Computed values

RhCl(CO)2 adsorbed on Rh(111) precovered with 5.0 C2H5 per nm², 1.01 nm² cell | rev-vdW-DF2 (remark: this method missed its lab check on clean surfaces; the layer rearranges into a higher form than its reference, and a lower one may exist) | E_ad (negative = bound) -2.34 eV | coverage-induced change in adsorption energy from the clean surface (positive if weaker) 1.24 eV
adsorbate-free Mo(110), band of the umbrella of CH3 bonded to C (mixed with the antisymmetric deformation of CH3 bonded to C; the lower in wavenumber of 2 such; one mode per cell) at the reacting site before the step Et* → CH2=CH2* + H* (earlier: Et is adsorbed alone), 1.1 nm² cell | DFT-PBEsol (remark: not checked against measurements) | infrared intensity I_⊥ (per cell, field perpendicular to the surface plane) 6.4 km/mol
GaAlAs2 (P-4m2) with Si on 1.56% of the As sites (3.4×10²⁰ cm⁻³), ordered alloy, periodic array of neutral dopants, at the undoped r2SCAN lattice, no spin-orbit coupling | DFT-r2SCAN (remark: not checked against measurements) | energy shift of the top of the valence band on doping, with the cores of the host atoms lined up 0.084 eV | spectral weight retained by the valence band edge 89 % | Si character of the VBM 4.8 % | shift of the conduction band minimum on doping, referenced to the host atomic cores 0.028 eV | retained spectral weight at the conduction band minimum (CBM) 99 % | atom-projected weight of Si at the conduction band edge E_C 0.2 %
reaction AlH2(iPr-amd)* → AlH(iPr-amd)* + H* on Co(0001), iPr-amd: N,N'-diisopropylacetamidinate | optB88-vdW//rev-vdW-DF2 (remark: this method puts whole depositions too far uphill) | energy of reaction with all species adsorbed separately 0.08 eV
zinc-blende InP [No. 216], magnesium substituting for indium complexed with phosphorus on the indium site (Mg_In–P_In), charge 0, spin 1/2, about C1 symmetry, nucleus: P with 3 P at 2.23 to 2.27 Å, part of the defect, 2.64 Å from the atom with the most spin | DFT-HSE06 | spin density integrated over the atom's Voronoi cell 0.172 electrons | s contribution to the site's PAW-sphere spin magnetisation 0.096 electrons | p-orbital spin population in the atom's PAW sphere 0.054 electrons | N_d↑ − N_d↓ in the atom's PAW sphere 0.001 electrons
ZrN (100) surface, bare before adsorption, with 1.2 × 10¹⁴ S atoms/cm² adsorbed, reaction H2S(g) → S(surface) + H2(g), 0.84 nm² cell | r²SCAN+rVV10 (remark: not checked against measurements) | average ΔE of reaction over the coverage range from zero to the present coverage -1.85 eV
pre-reactive complex of the gas-phase protonolysis reaction WO₂Cl₂ + HN(CH₃)₂ -> WO₂(N(CH₃)₂)Cl + HCl, singlet | ωB97X-D3(BJ) | H-Cl bond distance (bond that forms during the reaction) 2.65 angstrom | H-Cl MBO (bond formed on reaction) 0.00
amorphous In-Ga-Zn-O (In:Ga:Zn = 3:2:1), O atom (neighbours In at 2.03 Å (which has 7 O), In at 2.07 Å (6 O), In at 2.07 Å (6 O)), defect-free, quenched sample 4, 1 eV broadening, energy scale calibrated to ZnO's measured peak | LAK with a full core hole on r²SCAN geometries (remark: such values missed their lab check; a learned potential made the glass) | oxygen K-edge XAS onset (0.25 Mb cross-section threshold) 531.32 eV | O K-edge XAS intensity-weighted average energy (IWAE, 528–548 eV) 538.44 eV | photon energy of the 1st of 3 absorption maxima at the oxygen K edge 532.9 eV | O K-edge absorption peak energy (2nd of 3 peaks) 539.2 eV | photon energy at the 3rd of 3 O K-edge absorption maxima 544.5 eV
amorphous HfO₂ (6.7 OH per nm²) after substitution of Br for OH at 6.7 per nm², recoil ejection of HfBr2 from the surface, kick along the outward normal to the group HfBr2 as a whole, which has 2 Hf-O and 1 Hf-Br bonds to the surface and whose Hf lies 2.07 Å below the highest atom, 1.19 nm² cell at 0 K, one trajectory after a recoil of 11.31 eV, the departing fragment being the kicked atoms with any ligands that hung on them, less any that have broken away | r²SCAN molecular dynamics (remark: may be off, as the trajectory didn't conserve energy well; a learned potential made the glass) | spin moment integrated in the departing fragment's atomic spheres at 191.23 fs 0.00 μB | spin moment integrated in the departing fragment's atomic spheres at 227.13 fs 0.00 μB | spin moment integrated in the departing fragment's atomic spheres at 262.97 fs 0.00 μB | spin moment integrated in the departing fragment's atomic spheres at 307.73 fs 0.00 μB | spin moment integrated in the departing fragment's atomic spheres at 363.93 fs 0.00 μB
ZrSi₂ [No. 63], Zr randomly substituted for Si, 11.8 per 100 lattice sites, or 18% of the Si sites | DFT-PBEsol (remark: the lattice partly rebuilt itself on relaxing; a cell changed shape, which a film might not allow) | atomic RMSD from ideal lattice sites 0.51 angstrom | ε_max, largest principal strain against the volume-matched perfect crystal, in any cell, ±2 pp 5.6 %
P_In near the Al₂O₃/In-terminated InP(001) interface, 0.4 Å into the InP from interface 1, the upper cation-terminated (001) face of InP against Al2O3, at a site bonded to 3 O + 2 P | TASK (remark: one site in one model; includes a wider rearrangement of the stack; a charge may be bound only by the small cell; the same calculation in HSE06 missed its lab check) | effective electron correlation energy, U_eff, of the defect in charge state +1 -1.16 eV
step-and-terrace 4H-SiC(0001) surface, H-covered, with a step height of one bilayer, reaction AlCH3(g) + H* → AlH(CH3)* (insertion in a surface bond) at a surface C atom at a step's edge, 2.62 nm² cell | transition-state theory on HSE06-D3(BJ)//r²SCAN+rVV10 (remark: not checked against measurements; a barrierless path may exist) | base-10 logarithm of the per-site rate (s⁻¹, per free site) of barrier crossing from the gas at 1 Torr and 1100 °C 0.1 | base-10 logarithm of the per-site rate (s⁻¹, per free site) of barrier crossing from the gas at 1 Torr and 1350 °C 0.7 | base-10 logarithm of the per-site rate (s⁻¹, per free site) of barrier crossing from the gas at 1 Torr and 1600 °C 1.2 | log10 of the surface reaction rate constant in s⁻¹, starting from the adsorbed state, at 1100 °C 7.7 | log10 of the surface reaction rate constant in s⁻¹, starting from the adsorbed state, at 1350 °C 8.4
non-polar orthorhombic (Pbcn) HfO2 with La on 6.25% of the cation sites and Nb on 6.25% of the cation sites, clamped to the polar phase's (001) plane at -2% biaxial strain, in its own lowest orientation, one quasi-random Hf28La2Nb2O64 cell | r²SCAN+rVV10 | effective coordination of La atoms 6.7 | average bond distance of La to its bonded neighbors 2.394 angstrom | effective coordination of Hf atoms 5.8 | average bond distance of Hf to its bonded neighbors 2.081 angstrom | effective coordination of Nb atoms 5.6 | average bond distance of Nb to its bonded neighbors 1.998 angstrom
H/Si(110) at 1 ML on top Si sites, with an excess of 1.6 H per nm², recoil ejection of SiH2 from the surface, kick along the outward normal to the group SiH2 as a whole, which has 2 Si-Si bonds to the surface and whose Si lies 1.30 Å below the highest atom, 1.25 nm² cell at 0 K | r²SCAN+rVV10 on r²SCAN geometries (remark: the same calculation in r2SCAN missed its lab check on differences between elements' cohesive energies) | energy to remove a neutral SiH₂ fragment to infinity without any relaxation 5.45 eV
Re (single atom) / free-standing pristine 1L 1T-PtS₂ | RPBE on r²SCAN+rVV10 geometries (remark: the same calculation in r2SCAN+rVV10 missed its lab check; may not be converged) | transition-state energy relative to the isolated atom, for passage through the sheet -2.59 eV
rearranged bare C54-TiSi₂(001) carrying 15.3 adsorbed N per nm², removal of one surface atom as Ti(g), 1.57 nm² cell | r²SCAN+rVV10 (remark: not checked against measurements; a rebuilt layer, which a real surface needn't reach; an upper bound) | lowest removal energy found among the sites, with any ligands supplied by the surface 7.70 eV